At the HSE06 (partly with r2SCAN force constants) level, GaN shows a phonon f_max of 22.3 THz, a direction-averaged v_ST of 4.11 km s⁻¹, a speed of sound of the fast TA branch averaged over all directions of 4.40 km s⁻¹ and an orientation-averaged P-wave velocity V_P of 7.66 km s⁻¹.
According to PBEsol (partly with r2SCAN force constants), zinc-blende AlAs (F-43m) has a phonon f_max of 11.7 THz, a direction-averaged v_ST of 3.04 km s⁻¹, a speed of sound of the fast TA branch averaged over all directions of 3.55 km s⁻¹ and an orientation-averaged P-wave velocity V_P of 5.84 km s⁻¹.
At the r2SCAN level, GaAs shows a phonon f_max of 8.66 THz, a direction-averaged v_ST of 2.83 km s⁻¹, a speed of sound of the fast TA branch averaged over all directions of 3.19 km s⁻¹ and an orientation-averaged P-wave velocity V_P of 5.10 km s⁻¹.
At the PBEsol (partly with r2SCAN force constants) level, diamond (C) shows a phonon f_max of 39.8 THz, a direction-averaged v_ST of 11.8 km s⁻¹, a speed of sound of the fast TA branch averaged over all directions of 12.5 km s⁻¹ and an orientation-averaged P-wave velocity V_P of 18.1 km s⁻¹.
At the r2SCAN level, MgO (Fm-3m) shows a phonon f_max of 21.5 THz, a direction-averaged v_ST of 5.70 km s⁻¹, a speed of sound of the fast TA branch averaged over all directions of 6.40 km s⁻¹ and an orientation-averaged P-wave velocity V_P of 9.86 km s⁻¹.
According to HSE06 (partly with r2SCAN force constants), ZnSe has a phonon f_max of 7.39 THz, a direction-averaged v_ST of 2.28 km s⁻¹, a speed of sound of the fast TA branch averaged over all directions of 2.72 km s⁻¹ and an orientation-averaged P-wave velocity V_P of 4.51 km s⁻¹.
At the PBEsol (partly with r2SCAN force constants) level, ZnTe (F-43m) shows a phonon f_max of 6.10 THz, a direction-averaged v_ST of 1.94 km s⁻¹, a speed of sound of the fast TA branch averaged over all directions of 2.28 km s⁻¹ and an orientation-averaged P-wave velocity V_P of 3.83 km s⁻¹.
According to HSE06 (partly with r2SCAN force constants), BN (F-43m, no. 216) has a phonon f_max of 39.5 THz, a direction-averaged v_ST of 10.5 km s⁻¹, a speed of sound of the fast TA branch averaged over all directions of 11.4 km s⁻¹ and an orientation-averaged P-wave velocity V_P of 16.6 km s⁻¹.